Simulation summary

MgSr2Sb2 (110) surface (space group Cmc21), 9.2 Å thin film; HSEsol (remark: doubtful: it includes the strain energy of another functional's geometry); specific surface energy: 0.83 J/m2
GaZnBa (11-20) surface (space group P63/mmc), 4.4 Å thin film; DFT-PBEsol; specific surface energy: 0.73 J/m2